First-principles data

1. Hf3GaC2 (space group P63/mmc), neutral N interstitial, 36-atom cell, from the pure elements: HSE06 hybrid DFT (remark: doubtful: it includes the strain energy of another functional's geometry) defect formation energy -0.17 eV